When GaSb (F-43m) is measured, the bulk modulus is 56 GPa (zincblende).
Task: estimate the AFQMC result for zinc-blende GaSb (space group F-43m).
Answer: B_0 75 GPa